Computed values

- (101)-oriented α-cristobalite SiO2 with a single-silanol surface concentration of 4.9 × 10¹⁴ cm⁻², C atom (in C4H13N2O3Si; bonded to 3 H and N; one of 4 alike) of the adsorbed product of the step O-SiH(NMe2)2* + O3 → O-Si(NMe2)2(OOOH)* (earlier: SiH(NMe2)3 binds at O-H and loses NMe2 as HNMe2), adsorption density 0.61 nm⁻²: HSE06 ΔSCF on r2SCAN+rVV10 geometries (remark: not checked against measurements; the product may have lower forms) C 1s CLS (ref.: C bonded to 3 H and N in SiH(NMe2)3 gas) 0.06 eV
- monoclinic hafnium oxide, C dopant on an O site complexed with a La dopant on a Hf site, charge -1, on the O site with 4 Hf at 2.14 to 2.25 Å, atom: C with 1 O at 1.58 Å, 3 Hf at 2.09 to 2.34 Å and 1 La at 2.45 Å, part of the defect: r2SCAN ΔSCF (remark: such values missed their lab check) C 1s BE shift referenced to the C_i defect with charge +4 -9.68 eV, initial-state contribution to the C 1s core-level shift relative to interstitial C in charge state +4 -8.49 eV, final-state screening term in ΔEB(C 1s) relative to C_i(q = +4) -1.19 eV